Simulation summary

1. TiPt2S2Se4, sheet, -2% uniaxial strain along a shortest lattice vector: SCAN (remark: doubtful) VBM depth below vacuum 5.66 eV
2. InTe, sheet: PBE0@PBE VBM depth below vacuum 5.68 eV
3. molybdenum ditelluride, two-dimensional structure: HSE06@PBE VBM depth below vacuum 4.94 eV
4. Ga<sub>6</sub>TeSe<sub>2</sub>S<sub>3</sub>, two-dimensional structure, uniaxial ε = +1.6% along the shortest lattice translation: r²SCAN+D3(BJ) (remark: doubtful) VBM depth below vacuum 6.26 eV
5. MoSSe, sheet, +0.8% uniaxial strain in its plane, at right angles to a shortest lattice vector: HSE06@PBE (remark: doubtful) VBM depth below vacuum 6.12 eV
6. antimony sulfide, two-dimensional structure, uniaxial ε = +0.8% along the shortest lattice translation: HSE06@PBE VBM depth below vacuum 6.23 eV
7. ScGeBiTe<sub>4</sub>, two-dimensional structure: DFT (r2SCAN) (remark: doubtful) VBM depth below vacuum 6.02 eV
8. SbScSeTe2, sheet: HSEsol (remark: doubtful) VBM depth below vacuum 4.81 eV
9. ordered In<sub>0.5</sub>Ga<sub>0.5</sub>S<sub>0.5</sub>Se<sub>0.5</sub>, two-dimensional structure, -1% in-plane biaxial strain: DFT-PBE VBM depth below vacuum 5.89 eV
10. ordered Zn<sub>0.5</sub>Hg<sub>0.5</sub>Br<sub>2</sub>, two-dimensional structure, +2.4% in-plane biaxial strain: PBE+D4 VBM depth below vacuum 6.91 eV
11. SnSSe, two-dimensional structure: PBE0@PBE (remark: doubtful) VBM depth below vacuum 6.69 eV
12. germanium(II) oxide, two-dimensional structure: hybrid DFT (HSE06) VBM depth below vacuum 6.38 eV
13. ordered AlTe<sub>0.5</sub>Se<sub>0.5</sub>, two-dimensional structure: DFT (r2SCAN) (remark: doubtful) VBM depth below vacuum 5.59 eV
14. ScSbTe<sub>3</sub>, two-dimensional structure: rev-vdW-DF2 VBM depth below vacuum 5.26 eV
15. stannous oxide, two-dimensional structure, with the lattice vectors of CdO: hybrid DFT (HSE06) VBM depth below vacuum 5.79 eV
16. CaMg<sub>2</sub>Cl<sub>6</sub>, two-dimensional structure: PW91 VBM depth below vacuum 8.27 eV